Simulation summary

crystal; symmetry; system; method; remark; top optical phonon [cm⁻¹]
Ti8W; I4/mmm; -; DFT-PBEsol; without LO-TO splitting; 247
MgYAu2; P4/mmm; -; hybrid DFT (HSE06); without LO-TO splitting; 219
Hf2Ta5; I4/mmm; -; MACE-MPA-0 (machine-learned potential); without LO-TO splitting; 143
C22H12N2O2S; P-1; at p = 0.5 GPa; r2SCAN+D3(BJ); "doubtful: the cell isn't fully relaxed; without LO-TO splitting"; 3267
W2RuPt9; P4/mmm; -; DFT-PBEsol; without LO-TO splitting; 185
Nb5In2Sn; I4/mmm; -; SevenNet-l3i5 (machine-learned potential); without LO-TO splitting; 177
Ti3NbC3; Cmcm; -; MACE-MPA-0 (machine-learned potential); without LO-TO splitting; 670
BaSrHgSi; F-43m; -; BEEF-vdW; without LO-TO splitting; 138
Y2TaNbO8; P2; -; MACE-MPA-0+D3(BJ) (machine-learned potential); without LO-TO splitting; 776
Pd2AgCu3; Fddd; -; MACE-MPA-0 (machine-learned potential); without LO-TO splitting; 208
In3Sb2As; I-4m2; -; DFT-PBEsol; without LO-TO splitting; 194
LiTcO4; Cmcm; -; DFT-PBEsol; without LO-TO splitting; 947
Zr3NbFe2; P4/mmm; -; hybrid DFT (HSE06); without LO-TO splitting; 263
TaIrAgAl; F-43m; -; MACE-MPA-0 (machine-learned potential); without LO-TO splitting; 223
FeNi8Au2; C2/m; -; EAM (force field); without LO-TO splitting; 269
C20H14N2S6; P21/c; at p = 3 GPa; r2SCAN+D3(BJ); without LO-TO splitting; 3214
SrNiCl6; R-3; -; PET-OMAD-S (machine-learned potential); without LO-TO splitting; 350
Fe10CoPd; P-1; -; PET-OMat-S (machine-learned potential); without LO-TO splitting; 306
LaInCl6; C2/c; -; MACE-MPA-0+D3(BJ) (machine-learned potential); without LO-TO splitting; 272
Pt5Cu3; Cmmm; -; DFT-PBEsol; without LO-TO splitting; 223
KAlSe2; I4/mcm; -; PBEsol+D3(BJ); without LO-TO splitting; 412
MnGeF4; C2/c; -; PET-OMat-S (machine-learned potential); without LO-TO splitting; 396
CrCo4; I4/m; -; MEAM (force field); without LO-TO splitting; 246
ScAl3S4F4; P3m1; -; rVV10; without LO-TO splitting; 759
Al2CS; R-3m; -; PET-MAD-S 1.6 (machine-learned potential); without LO-TO splitting; 566
MnNiSn; P63/mmc; -; MACE-MPA-0 (machine-learned potential); without LO-TO splitting; 229
AuGaOS; P21/c; -; MACE-MPA-0+D3(BJ) (machine-learned potential); without LO-TO splitting; 696
NaInSb; P1; -; PET-OMAD-S (machine-learned potential); without LO-TO splitting; 173
NbAl4; I4/m; -; optB88-vdW; without LO-TO splitting; 303
CrHfF6; I4/mmm; -; SevenNet-0 (machine-learned potential); without LO-TO splitting; 626
CdIn7; Fm-3m; -; SevenNet-l3i5 (machine-learned potential); without LO-TO splitting; 72
In3Ga2Sb5; I-4m2; -; SevenNet-l3i5 (machine-learned potential); without LO-TO splitting; 181